Calculated properties

Crystal, Space group, Method, Result
AgIn2Th4Zr(110) slab, No. 140, r2SCAN, WF 3.4 eV
AsO4Sb(001) slab, No. 11, r2SCAN+D4, γ_surf 0.2 J/m^2
CsN8Sc4YZr2, No. 194, r2SCAN, formation energy per atom -1.8 eV atom⁻¹
As4BeGe2Mg, No. 82, HSE06, formation energy per atom -0.2 eV atom⁻¹